According to PBEsol on HSE06 geometries, a C substitutional on Si (CSi) in beta-silicon nitride (P6₃/m) (charge -3, spin 1/2, about C1 symmetry, nucleus: Si with 4 N at 1.72 to 1.74 Å, 2.51 Å from the atom with the most spin) (remark: this charge is never the stable one) has a net spin within the atom's Voronoi cell of 0.010 electrons.

According to PBEsol on HSE06 geometries, a Cr interstitial (Crᵢ) in c-silicon (charge +1, spin 5/2, about Td symmetry, nucleus: Si with 4 Si at 2.33 to 2.35 Å, 4.8 Å from the atom with the most spin, mean of 4 alike) has a net spin within the atom's Voronoi cell of 0.023 electrons.

According to r²SCAN on HSE06 geometries, a P–H defect pair (P(C)–Hᵢ) in 4H-silicon carbide (4H polytype, charge +1, spin 1/2, on the hexagonal site of C, about Cs symmetry, nucleus: Si with 3 C at 1.85 to 1.86 Å, 1 H at 1.95 Å and 1 P at 2.16 Å, 1.95 Å from the atom with the most spin) (remark: this charge is never the stable one) has a net spin within the atom's Voronoi cell of 0.045 electrons.

According to DD-PBE0 on HSE06 geometries, a vacancy–vacancy defect pair (VHf–VO) in polar orthorhombic hafnium oxide (Pca2₁) (charge -1, spin 1/2, on the O site with 3 Hf at a mean 2.10 Å, about C1 symmetry, nucleus: Hf with 8 O at 2.05 to 2.71 Å, 2.71 Å from the atom with the most spin) (remark: this charge is never the stable one; the electron may be partly the host's own) has a net spin within the atom's Voronoi cell of -0.008 electrons.

At the PBEsol on HSE06 geometries level, a C–C defect pair (CO–CSi) in alpha-quartz silica (P3₂21) (charge +1, spin 1/2, about C1 symmetry, nucleus: Si with 4 O at 1.59 to 1.70 Å, 4.01 Å from the atom with the most spin) shows a net spin within the atom's Voronoi cell of 0.004 electrons.